We ran r2SCAN on Al₃BN₄ (space group Pmn2₁) and found that its net moment is 0.00 μB/atom.
We ran r2SCAN, harmonic on BBeMo₂ (space group Amm2) (element: Mo) and found that its lowest optical phonon at Γ (negative if imaginary) by r2SCAN is 210 cm⁻¹, its highest phonon at Γ without the LO shift by r2SCAN is 748 cm⁻¹, its lowest phonon among the waves that double the cell (negative if imaginary) by r2SCAN is 148 cm⁻¹, its most imaginary phonon (negative, or 0 if there is none) by r2SCAN is 0 cm⁻¹, its top of the phonon spectrum by r2SCAN is 772 cm⁻¹ and its mean phonon frequency by r2SCAN is 404 cm⁻¹.
When AlGd₃S₆ (space group Cmc2₁) is calculated with HSE06, on the structure from r2SCAN, the electronic permittivity is 5.53.
When Sc₂Se₂Te (space group Immm) is calculated with r2SCAN+rVV10, the largest acousto-optic figure of merit for longitudinal sound is 112.98 10⁻¹⁵ s³/kg, the largest Brillouin figure n⁷p²/ρv is 4491.8 10⁻⁹ m² s/kg, the change of the mean refractive index with pressure is 43.50 10⁻³ per GPa and the largest stress-optic coefficient is 25.5 per TPa.
We ran HSE06, on the structure from r2SCAN on chalcopyrite CuGaS2 (space group I-42d) and found that its electronic permittivity in HSE06 is 6.45. In the lab, it shows an electronic permittivity of 6.15 (chalcopyrite).
We ran r2SCAN on divanadium phosphide (space group Pnma) and found that its shear modulus is 115 GPa and its Young's modulus is 294 GPa.
We ran r2SCAN on AlGeSr (space group P6̄m2) and found that its density is 4.08 g/cm³, its energy above competing phases is -2 meV/atom, its cohesive energy is 3.65 eV/atom and its states at Fermi level is 0.39 per eV per atom.
We ran r2SCAN on the (211) surface of Ba3Bi5O12 (space group Ia-3d) and found that its surface energy is 0.30 J/m2.
We ran the Boltzmann equation for a metal (r2SCAN, scaled by Ziman's formula, with PBEsol's spin-orbit correction) on Be₂TlZr₂ (space group P4/mbm) (spin-orbit: if heavy) and found that its phonon-limited resistivity at 77 K by Ziman's formula in r2SCAN, with any correction for spin-orbit coupling is 5.16 μΩ cm.
We ran r2SCAN+U on CaCoO₁₂P₃Zr (space group R3c) and found that its free path beyond which half of the heat is carried at 300 K by the Boltzmann equation in r2SCAN+U is 4.9 nm and its share of the heat-carrying phonons' scattering that is by four-phonon collisions at 300 K by the Boltzmann equation in r2SCAN+U is 25.9 %.
We ran r2SCANh on Ga₂O₆Sr₃ (space group I4/mmm) and found that its net moment is 0.00 μB/atom.
We ran G0W0 from r2SCAN (with r2SCAN's spin-orbit coupling added) on CaBi2Se4 (space group Pnma) and found that its calculated least direct gap by G0W0 with spin-orbit coupling is 1.20 eV and its calculated excess of the least direct gap over the band gap by G0W0 with spin-orbit coupling is 0.00 eV.
We ran r2SCAN on Li2CoGa8 (space group P4/mmm) and found that its shear modulus is 35 GPa and its Young's modulus is 89 GPa.
We ran HSE06 on HgS₂Zr (space group P3̄m1) and found that its calculated least direct gap is 0.62 eV.
When HfMoSi(001) (space group Pnma) is calculated with r2SCAN+rVV10, the surface energy is 2.86 J/m2.
We ran HSE06 on strontium oxyorthosilicate (space group P6₃mc) and found that its calculated band gap is 4.20 eV.
We ran Boltzmann equation in r2SCAN+rVV10 on AgCuSiTe₄Zn (space group I4̄) and found that its ratio of the best direction's lattice thermal conductivity to the worst's at 300 K by the Boltzmann equation in r2SCAN is 1.27, its lattice thermal conductivity in its worst direction at 300 K by the Boltzmann equation in r2SCAN is 2.34 W/(m K), its mean width of the phonons, as a share of their frequency, in r2SCAN with dispersion forces at 300 K is 2.0 % and its mean lattice thermal conductivity at 300 K by the Boltzmann equation in r2SCAN is 2.76 W/(m K).
We ran phonons at Γ and the response to a field (r2SCAN+rVV10) on Cd₃SeTe₂ (space group Imm2) (temperature: 600, bands: hse06, carriers: holes, doping: 19) and found that its static permittivity, as AMSET was given it is 10.4 and its polar phonon's effective energy is 22 meV.
We ran r2SCAN on the (01-15) surface of Mn3Co4Ge (space group R-3m) and found that its work function is 4.15 eV.
We ran B3LYP on scheelite-type BaMoO4 (space group I41/a) and found that its static permittivity is 9.7. Experimentally, it has a static permittivity of 9.3 (ceramic, microwave frequency).
We ran HSE06 on delafossite CuInO2 (space group R-3m) and found that its static permittivity is 7.7.
We ran r2SCAN on C₃Mo₂Ti₂ (space group C2/m) and found that its energy of formation is -0.62 eV/atom.
When Pt2SeS (space group P-4m2) is calculated with r2SCAN, the lattice thermal conductivity along a at 300 K by the Boltzmann equation in r2SCAN is 51.55 W/(m K), the lattice thermal conductivity along b at 300 K by the Boltzmann equation in r2SCAN is 51.55 W/(m K), the lattice thermal conductivity along c at 300 K by the Boltzmann equation in r2SCAN is 43.54 W/(m K), the free path beyond which half of the heat is carried at 300 K by the Boltzmann equation in r2SCAN is 225.0 nm, the mean lattice thermal conductivity with one isotope of each element at 300 K by the Boltzmann equation in r2SCAN is 49.90 W/(m K) and the share of the heat-carrying phonons' scattering that is by four-phonon collisions in r2SCAN at 300 K is 8.8 %.
We ran r2SCAN on Bi₂K₃Tl₃(010) (space group Cmcm) and found that its surface energy is 0.16 J/m2.